GaAs, W substituting for Ga (W(Ga)), charge 0, spin 1/2, about D2d symmetry, nucleus: As with 1 W at 2.45 Å and 3 Ga at 2.47 Å, 2.45 Å from the atom with the most spin, mean of 4 alike by HSE06 hybrid DFT (remark: the ground state is unsure; the isotropic part lacks core polarization; in a test radical the isotropic part was over 25% off the all-electron value) => arsenic-75 hyperfine tensor eigenvalue with the smallest absolute value -44.0 MHz, principal HFCC A(⁷⁵As), intermediate in magnitude -48.7 MHz, ⁷⁵As hyperfine principal component Azz (largest in magnitude) -58.7 MHz